Computed values

Calculations on Ni incorporated on the Si sublattice in iridium monosilicide (space group Pnma) with r²SCAN yield a net Bader charge of nickel of 0.28 e, a Ni magnetic moment of 1.01 μ_B, a trace of the relaxation volume tensor of -0.1 Å³, a nearest Ni–Ir separation of 2.53 Å and a nearest Ni–Si separation of 2.56 Å.
With r²SCAN, we obtain for a single Ni impurity in OSG (SiCOH) with a CH3/Si ratio of 1 (q = +1, mean over supercells) (remark: the glass is a bond-switching model) a Bader charge of Ni at the migration saddle point of 0.74 e, a transition-state total magnetic moment for migration of 1 μ_B, a minimum Ni–neighbour separation at the saddle point of the migration path of 1.74 Å and a network deformation energy of the glass in the activated state of the diffusion hop of 0.70 eV.
With r2SCAN on r2SCAN+rVV10 geometries, we obtain for a surface Ni atom (bonded to 4 Si, and to Cl of the adsorbate; 0.1 Å above the adsorbate-free surface's top heavy atom; one of 2 alike) beside intact adsorbed PCl3 on pristine (010) facet of Pnma NiSi (smallest lattice constant b) (at a coverage of 0.89/nm²) (remark: the thin slab distorts; the surface is metastable, as it has a lower form; at best metastable, as a reacted form is lower) an initial-state Bader charge of Ni (no core hole) of -0.33 e, a Bader charge on core-ionised Ni, counting the hole's positive charge of 0.03 e and a max–min spread in initial-state Ni 2p3/2 chemical shifts among like atoms of 0.05 eV.
With r²SCAN, we obtain for interstitial Ni in RhSi (space group Pnma) a net Bader charge of nickel of -0.96 e, a Ni magnetic moment of 0 μ_B, a trace of the relaxation volume tensor of 11.9 Å³, a nearest Ni–Si separation of 2.10 Å and a nearest Ni–Rh separation of 2.49 Å.
Calculations on Niᵢ migration in zirconium carbide (space group Fm-3m) with r²SCAN yield a net Bader charge of the Ni atom in the transition state of -0.16 e, a Ni magnetic moment at the saddle point of 0 μ_B, a transition-state relaxation volume of 16.3 Å³, a shortest Ni-C interatomic distance at the saddle point of 1.82 Å and a shortest Ni-Zr interatomic distance at the saddle point of 2.12 Å.
Calculations on densified a-SiO₂ with one extra Ni atom (defect charge -1, energetically preferred site of each cell, arithmetic mean over cells) with r²SCAN (remark: the glass is a bond-switching model) yield a Ni Bader charge of 0.26 e and a spin moment of the whole cell (N↑ − N↓) of 1 μ_B.
With r²SCAN, we obtain for an extra Ni atom in amorphous MgSiO3 (charge +1, mean over cells) (remark: a learned potential made the glass) a Bader atomic charge of Ni at the migration starting point of 0.69 e, a net spin moment at the initial site of the migration path of 1 μ_B, a nearest-neighbour distance of Ni in the initial state of migration of 1.95 Å and an E_strain(IS) of the amorphous host, migration of 0.82 eV.